r2SCAN+rVV10 gives Rb$_{2}$Pb$_{2}$O$_{3}$ [R32] a formation energy of -1.40 eV per atom.

GGA-PBEsol predicts that Rb$_{2}$AgIrF$_{6}$ [Fm$\bar{3}$m] has a formation energy of -1.86 eV per atom.

GGA-PBE predicts that Eu$_{4}$CdS$_{5}$ [I4/m] has a formation energy of -1.82 eV per atom.

GGA-PBE predicts that V$_{2}$Ir$_{7}$ [Cmmm] has a formation energy of -0.43 eV per atom.

r²SCAN gives RbKO [P4/nmm] a formation energy of -1.09 eV per atom.

r2SCANh gives Lu$_{3}$TaO$_{7}$ [P$\bar{1}$] a formation energy of -3.69 eV per atom.

r²SCAN gives ZrVB$_{4}$ [Cmmm] a formation energy of -0.83 eV per atom.

r2SCAN+U predicts that CuMn2F6 [P21/c] has a formation energy of -2.57 eV per atom.

r2SCAN+U predicts that Mn$_{3}$MoO$_{6}$ [R$\bar{3}$m] has a formation energy of -1.80 eV per atom.

Experiment gives AuAl2 (Fm-3m) a formation enthalpy of -30.2 kcal/mol (298 K). r²SCAN predicts that purple gold (AuAl$_{2}$) has a formation energy of -0.48 eV per atom.

GGA-PBE gives Hf$_{2}$Cr$_{3}$Fe [R$\bar{3}$m] a formation energy of -0.13 eV per atom.

HSE predicts that AlWO$_{4}$ [C2/m] has a formation energy of -2.52 eV per atom.